We ran PBEsol on Ta on the Si site at the coincidence interface between tetragonal MoSi<sub>2</sub>(110) and Ti-terminated TiN(111) (one impurity atom per 0.71 nm², near-coincidence match of 4:9 surface cells, in-plane rotation 0.1°, misfit accommodated by straining TiN 0.9% and 0.6%) (remark: the same calculation in r2SCAN missed its lab check; an idealized interface, with no sites tried inside the TiN; the conductor would break within itself first) and found that its Rice-Wang embrittlement energy per solute atom, signed negative for embrittlers and positive for cohesion enhancers, solute ending up on the TiN fracture surface is 2.52 eV.
When Co substitution for Si at the (011) TB in MnP-type NiSi (solute swapped for a Si atom 0.9 Å from the plane of the boundary, one per 0.66 nm² of boundary area) is calculated with r2SCAN (remark: not checked against measurements), the E<sub>seg</sub> relative to a substitutional site in bulk NiSi (negative if bound) is 0.14 eV.
When the point defect Ba<sub>W</sub> in WO<sub>3</sub> in P2<sub>1</sub>/c is calculated with r²SCAN with HSE06 band edges, the E<sub>ZPL</sub> (hole capture, initial charge -4) is 1.81 eV.
We ran PBEsol on r²SCAN+rVV10 geometries on a shorted capacitor of polar (Pca21) Hf0.5Zr0.5O2 (001) between W(110) electrodes (8 cation planes thick, ordered alloy, bcc W strained to fit the film, single domain, polarization counted from cubic fluorite, with Sn in place of all the outermost cations at its top interface, polarized away from the top interface) (remark: the same calculation in HSE06 missed its lab check; an interface reacted) and found that its electron barrier height for polarization directed away from the interface is 2.08 eV, its conduction-band offset from the electrode Fermi level (P toward the interface) is 1.81 eV, its hole barrier Φ<sub>h</sub> at the interface with negative bound polarization charge is 1.97 eV and its Schottky barrier for holes Φ<sub>Bp</sub> (P toward the contact) is 2.23 eV.